Compound & Case & Theory & Remark & Result \\
\hline
alpha-quartz silicon dioxide & pair made of an interstitial H atom and Sn substituting for Si (H$_{\mathrm{i}}$–Sn$_{\mathrm{Si}}$), charge 0, spin 1/2, about C1 symmetry, nucleus: O with 2 Si at 1.62 Å, 2.97 Å from the atom with the most spin & r²SCAN on HSE06 geometries & in a test radical the isotropic part was over 25% off the all-electron value & isotropic ¹⁷O hyperfine coupling a -59.9 MHz; axial ¹⁷O hyperfine coupling b (A∥ = a + 2b) -7.48 MHz \\
m-zirconium oxide & Ti substituting for Zr (Ti$_{\mathrm{Zr}}$), charge +1, spin 1/2, about C1 symmetry, nucleus: O with 3 Zr at 2.05 to 2.14 Å, 2.74 Å from the atom with the most spin & DD-PBE0 on HSE06 geometries & a lower, rearranged state exists & isotropic ¹⁷O hyperfine coupling a -2.20 MHz; axial ¹⁷O hyperfine coupling b (A∥ = a + 2b) -4.00 MHz; quadrupole coupling eQVzz/h of ¹⁷O -0.55 MHz; net spin on the atom (in its Voronoi cell) 0.021 electrons \\